Calculated properties

orthorhombic La₂LuAl₃O₉ (Cmmm, No. 65), 2.5 GPa by GGA-PBE → calculated band gap 3.35 eV
wurtzite BeS (P63mc), at 20 GPa by GGA-PBEsol → calculated band gap 2.75 eV [observed: BeS (F-43m) at ambient pressure: band gap = 5.5 eV]
monoclinic Ag₃Cu₃Sn₂ (Pm, No. 6), biaxial ε_∥ = +2.4%, (001) plane by LDA → calculated band gap 0.00 eV
tetragonal BaCaNb₂O₆ (P4/mmm, No. 123), +5.4% shear, axes [001] and [110] by GGA-PBE → calculated band gap 0.00 eV